DFT results

AgSnTeO6 in C2/c by r2SCAN shifted to the HSE06 gap -> refractive index at long wavelengths 2.34, electronic permittivity 5.46, refractive index at 589 nm 3.41, birefringence at long wavelengths 0.498, birefringence at 589 nm 2.378, onset of direct absorption at 1 per μm 1.98 eV
TaTe2Cl2 in C2/m by r2SCAN+rVV10 shifted to the HSE06 gap -> refractive index at long wavelengths 3.23, electronic permittivity 10.5, refractive index at 589 nm 3.33, birefringence at long wavelengths 0.955, birefringence at 589 nm 0.900, onset of direct absorption at 1 per μm 0.61 eV
SrLa2SnO6 in R3 by r2SCAN shifted to the HSE06 gap -> refractive index at long wavelengths 1.95, electronic permittivity 3.79, refractive index at 589 nm 1.98, birefringence at long wavelengths 0.051, birefringence at 589 nm 0.053, Abbe number 38
K2BiIO6 in Fm-3m by r2SCAN shifted to the HSE06 gap -> refractive index at long wavelengths 2.07, electronic permittivity 4.30, refractive index at 589 nm 2.16, onset of direct absorption at 1 per μm 3.49 eV, theoretical onset above band gap 1.33 eV, onset of direct absorption at 10 per μm 3.88 eV
Sr2VF7 in P21/c by r2SCAN+U shifted to the HSE06 gap -> refractive index at long wavelengths 1.53, electronic permittivity 2.35, refractive index at 589 nm 1.54, birefringence at long wavelengths 0.010, birefringence at 589 nm 0.011, Abbe number 83
Na3LiPb3O8 in R-3m by r2SCAN shifted to the HSE06 gap -> refractive index at long wavelengths 2.02, electronic permittivity 4.10, refractive index at 589 nm 2.13, birefringence at long wavelengths 0.137, birefringence at 589 nm 0.150, onset of direct absorption at 1 per μm 2.64 eV
NiPtTeO6 in P42nm by r2SCAN+U shifted to the HSE06 gap -> refractive index at long wavelengths 2.37, electronic permittivity 5.62, refractive index at 589 nm 2.50, birefringence at long wavelengths 0.206, birefringence at 589 nm 0.230, onset of direct absorption at 1 per μm 2.93 eV
SrSb2O6 in P63/mcm by r2SCAN shifted to the HSE06 gap -> refractive index at long wavelengths 1.78, electronic permittivity 3.16, refractive index at 589 nm 1.80, birefringence at long wavelengths 0.045, birefringence at 589 nm 0.048, Abbe number 47
Rb2BaCeS4 in Imma by r2SCAN+rVV10 shifted to the HSE06 gap -> refractive index at long wavelengths 2.19, electronic permittivity 4.79, refractive index at 589 nm 2.51, birefringence at long wavelengths 0.168, birefringence at 589 nm 0.335, onset of direct absorption at 1 per μm 2.17 eV
C10H10ClNO3 in P21 by r2SCAN+rVV10 shifted to the HSE06 gap -> refractive index at long wavelengths 1.74, electronic permittivity 3.02, refractive index at 589 nm 1.77, birefringence at long wavelengths 0.237, birefringence at 589 nm 0.266, Abbe number 27
CsPmCr2O8 in P-3m1 by r2SCAN shifted to the HSE06 gap -> refractive index at long wavelengths 1.85, electronic permittivity 3.43, refractive index at 589 nm 1.92, birefringence at long wavelengths 0.029, birefringence at 589 nm 0.025, Abbe number 17
RaScAtO6 in P312 by r2SCAN shifted to the HSE06 gap -> refractive index at long wavelengths 1.93, electronic permittivity 3.74, refractive index at 589 nm 2.01, birefringence at long wavelengths 0.092, birefringence at 589 nm 0.117, onset of direct absorption at 1 per μm 2.99 eV
Cs2RbSmF6 in P21/c by r2SCAN shifted to the HSE06 gap -> refractive index at long wavelengths 1.47, electronic permittivity 2.15, refractive index at 589 nm 1.47, birefringence at long wavelengths 0.002, birefringence at 589 nm 0.002, Abbe number 85
CsCeCu2Cl8 in C2/m by r2SCAN+U shifted to the HSE06 gap -> refractive index at long wavelengths 1.74, electronic permittivity 3.04, refractive index at 589 nm 2.10, birefringence at long wavelengths 0.211, birefringence at 589 nm 0.943, onset of direct absorption at 1 per μm 2.18 eV
W3MoSe4S4 in P-6m2 by r2SCAN+rVV10 shifted to the HSE06 gap -> refractive index at long wavelengths 3.47, electronic permittivity 12.1, refractive index at 589 nm 4.25, birefringence at long wavelengths 0.726, birefringence at 589 nm 1.403, onset of direct absorption at 1 per μm 1.83 eV
BaAg2GaF8 in P-1 by r2SCAN shifted to the HSE06 gap -> refractive index at long wavelengths 2.30, electronic permittivity 5.31, refractive index at 589 nm 1.44, birefringence at long wavelengths 1.591, birefringence at 589 nm 0.575, onset of direct absorption at 1 per μm 0.81 eV
Rb2AgCdBr5 in Cmc21 by r2SCAN+rVV10 shifted to the HSE06 gap -> refractive index at long wavelengths 1.84, electronic permittivity 3.37, refractive index at 589 nm 1.88, birefringence at long wavelengths 0.014, birefringence at 589 nm 0.016, Abbe number 26
Sr5InSe6 in C2/m by r2SCAN+rVV10 shifted to the HSE06 gap -> refractive index at long wavelengths 2.70, electronic permittivity 7.31, refractive index at 589 nm 2.77, birefringence at long wavelengths 0.405, birefringence at 589 nm 0.096, onset of direct absorption at 1 per μm 0.69 eV
Rb3CrBr6 in R-3c by r2SCAN+U+rVV10 shifted to the HSE06 gap -> refractive index at long wavelengths 1.77, electronic permittivity 3.14, refractive index at 589 nm 1.83, birefringence at long wavelengths 0.009, birefringence at 589 nm 0.009, Abbe number 16
BaPm2PtO5 in P4/mbm by r2SCAN shifted to the HSE06 gap -> refractive index at long wavelengths 2.21, electronic permittivity 4.90, refractive index at 589 nm 2.28, birefringence at long wavelengths 0.036, birefringence at 589 nm 0.045, Abbe number 25
scheelite-type BaWO4 by r2SCAN shifted to the HSE06 gap -> refractive index at long wavelengths 1.88, electronic permittivity 3.52, refractive index at 589 nm 1.91, birefringence at long wavelengths 0.021, birefringence at 589 nm 0.022, Abbe number 42 [experiment: refractive index 1.84 (tetragonal, at 1064 nm)]
tetragonal zircon BiVO4 in I41/amd by r2SCAN shifted to the HSE06 gap -> refractive index at long wavelengths 2.29, electronic permittivity 5.23, refractive index at 589 nm 2.38, birefringence at long wavelengths 0.245, birefringence at 589 nm 0.289, Abbe number 18 [experiment: BiVO4 (phase not stated): refractive index 2.45 (at 670 nm, mean index)]
CsLiPaCl6 in P-31c by r2SCAN+rVV10 shifted to the HSE06 gap -> refractive index at long wavelengths 1.60, electronic permittivity 2.56, refractive index at 589 nm 1.62, birefringence at long wavelengths 0.004, birefringence at 589 nm 0.005, Abbe number 47
LiPdInF6 in P42nm by r2SCAN shifted to the HSE06 gap -> refractive index at long wavelengths 1.56, electronic permittivity 2.42, refractive index at 589 nm 1.57, birefringence at long wavelengths 0.029, birefringence at 589 nm 0.028, Abbe number 43
KLi6RuO6 in R-3m by r2SCAN shifted to the HSE06 gap -> refractive index at long wavelengths 1.99, electronic permittivity 3.97, refractive index at 589 nm 2.08, birefringence at long wavelengths 0.044, birefringence at 589 nm 0.053, Abbe number 13
K2ZrWN4 in I-4 by r2SCAN shifted to the HSE06 gap -> refractive index at long wavelengths 2.26, electronic permittivity 5.10, refractive index at 589 nm 2.39, birefringence at long wavelengths 0.010, birefringence at 589 nm 0.017, Abbe number 12
C10H14Cl2N2O2Pd in P-1 by r2SCAN+rVV10 shifted to the HSE06 gap -> refractive index at long wavelengths 1.75, electronic permittivity 3.06, refractive index at 589 nm 1.78, birefringence at long wavelengths 0.140, birefringence at 589 nm 0.149, Abbe number 32
C4H7CuNO5 in P21/c by r2SCAN+rVV10 shifted to the HSE06 gap -> refractive index at long wavelengths 1.59, electronic permittivity 2.54, refractive index at 589 nm 1.61, birefringence at long wavelengths 0.048, birefringence at 589 nm 0.052, Abbe number 54
Li2PbNiO4 in Imma by r2SCAN+U shifted to the HSE06 gap -> refractive index at long wavelengths 2.07, electronic permittivity 4.29, refractive index at 589 nm 2.14, birefringence at long wavelengths 0.078, birefringence at 589 nm 0.086, onset of direct absorption at 1 per μm 3.40 eV
C8H9NO4S in P-1 by r2SCAN+rVV10 shifted to the HSE06 gap -> refractive index at long wavelengths 1.73, electronic permittivity 3.01, refractive index at 589 nm 1.78, birefringence at long wavelengths 0.357, birefringence at 589 nm 0.403, Abbe number 20
CaAg2GeS4 in I-42m by r2SCAN shifted to the HSE06 gap -> refractive index at long wavelengths 2.48, electronic permittivity 6.14, refractive index at 589 nm 2.66, birefringence at long wavelengths 0.206, birefringence at 589 nm 0.283, onset of direct absorption at 1 per μm 2.60 eV
Sr3SnN in C2/m by r2SCAN+rVV10 shifted to the HSE06 gap -> refractive index at long wavelengths 3.65, electronic permittivity 13.3, refractive index at 589 nm 3.21, birefringence at long wavelengths 0.541, birefringence at 589 nm 1.785, onset of direct absorption at 1 per μm 0.76 eV